1. PdPt3S4 (Fmmm): WC (remark: doubtful: the gap is so narrow that the bands may be crossed or inverted) calculated band gap 0.13 eV